Compound, Space group, Functional, Remark, Ga2AlN2P–Ga2AlN2Sb mixing energy (Cm endmembers as reference) [meV/atom]
Al2 Ga4 N4 P1 Sb1, Cm, MACE-MPA-0 (machine-learned potential), doubtful: the cell and its end members may not have kept one structure, 23.95